First-principles data

With vdW-DF3-opt1, we obtain for trizinc diantimonide (P1̄) a density of states within about 0.4 eV of the Fermi level of 0.079 states/eV per atom.

With r²SCAN+D3(BJ), we obtain for a neutral Pd vacancy in SrZrPd2 (P4/mmm) (32-atom cell, from the pure elements) a formation energy of 2.12 eV.